First-principles data

| compound | space group | case | functional | remark | result | experimental value |
|---|---|---|---|---|---|---|
| Ag7In3 | P3m1 | +1.6% uniaxial strain along [0001], other dimensions held | LDA (VWN) | - | density of states within about 0.2 eV of the Fermi level 0.347 states/eV per atom | - |
| ZrTi3O8 | P-4m2 | -3.6% biaxial strain in the (110) plane | GFN1-xTB (tight binding) | - | mean electron mass 1.18 electron masses | - |
| Mo6CoAg | Pm-3 | +0.8% biaxial strain in the (001) plane | PBEsol | - | volume 15.0 Å³ per atom | - |
| Na5Cl4Br | R-3m | +2.4% biaxial strain in the (11-20) plane | PBEsol | - | calculated smallest direct gap 3.926 eV | - |
| Pb2In | I4/mmm | - | PBEsol | - | density of states within about 0.2 eV of the Fermi level 0.534 states/eV per atom; mean Fermi velocity 11.89 10⁵ m/s | - |
| Sc6FeSb2 | P-62m | -1% biaxial strain in the (0001) plane | PBEsol | - | calculated band gap 0.00 eV | - |
| WSSe | - | 2D slab, +0.8% biaxial strain in its plane | CHGNet 0.3.0 (machine-learned potential) | without LO-TO splitting | top optical phonon 367 cm⁻¹ | - |
| CuSb2GaSe5 | P3m1 | - | optB88-vdW | - | density of states within about 0.2 eV of the Fermi level 0.225 states/eV per atom | - |
| Mn2CoPt | P4/mmm | on the lattice of Mn2CoNi | LDA | - | density of states within about 0.2 eV of the Fermi level 1.508 states/eV per atom; mean Fermi velocity 2.239 10⁵ m/s; spin polarisation near the Fermi level -5.96 %; largest spin moment on one atom 2.394 μB | - |
| In2AlAs2Sb | P3m1 | at 2 GPa | PBE | - | lowest optical phonon at the zone centre (negative if imaginary) 24.20 cm⁻¹ | - |
| In4P3As | Cm | +1% biaxial strain in the (001) plane | GFN1-xTB (tight binding) | - | energy relative to the unstrained cell 1.436 meV/atom; mean in-plane stress, positive in tension 0.849 GPa | - |
| IrNi7Si4 | P-3m1 | - | PET-OMat-S (machine-learned potential) | - | volume 11.3 Å³ per atom | - |
| L12 FeNi3 | Pm-3m | - | PBEsol | - | density of states within about 0.2 eV of the Fermi level 0.710 states/eV per atom; mean Fermi velocity 3.388 10⁵ m/s; spin polarisation near the Fermi level -58.72 %; largest spin moment on one atom 2.863 μB | ordered moment 2.97 μB (Cu3Au type (L1_2), for Fe, 298 K, neutron diffraction and magnetization) |
| AlB3N2As2 | Pmm2 | at 6 GPa | r2SCAN | - | hole mass (harmonic mean over directions) 0.346 m_e | - |
| Al3GaSb2As2 | Pmm2 | - | PBE | doubtful: it includes the strain energy of another functional's geometry | energy of formation -0.27 eV per atom | - |
| Cd4S2SeTe | I-4m2 | - | PBE | doubtful | density of states within about 0.2 eV of the Fermi level 0.171 states/eV per atom | - |
| HgGeMgO3 | Pmm2 | at 12 GPa | PBEsol | - | calculated band gap 0.00 eV | - |
| Cu2MnGaSe4 | I-4 | - | PET-OMat-S (machine-learned potential) | - | volume 22.4 Å³ per atom | - |
| h-GaTe | - | - | PBE+D3(BJ) | - | energy of formation -0.31 eV per atom | GaTe (C2/m): formation enthalpy -78.8 kJ/mol (298 K, calorimetry) |
| CdMn2O4 | I4_1/a | - | PBEsol | not the ground state | largest spin moment on one atom 3.632 μB | - |
| HfZrW4 | F-43m | +4.5% biaxial strain in the (001) plane | PBE | - | volume 19.4 Å³ per atom | - |
| GdGaO3 | R3c | - | PBEsol | - | energy of formation -2.76 eV per atom | - |
| HgCuBr2 | P-4m2 | - | LDA | - | calculated band gap 0.00 eV | - |
| VSi5C6 | P-4m2 | +1.5% uniaxial strain along [001] | GFN1-xTB (tight binding) | - | density of states within about 0.4 eV of the Fermi level 0.388 states/eV per atom; energy relative to the unstrained cell 1.459 meV/atom; uniaxial stress, positive in tension 2.742 GPa | - |